DFT results

With HISS, we obtain for an interstitial O atom close to the interface between SiO2 and 4H-SiC(11-20) (3.5 Å from interface 1 on the a-SiO2 side, q = +1: 1 O + 1 Si neighbours, q = -2: 2 Si neighbours) (remark: one site in one model; the defect moves or rebonds away from this site; not converged with the cell's size; the same calculation in HSE06 missed its lab check) a defect effective U parameter centered on charge state 0 of 2.49 eV.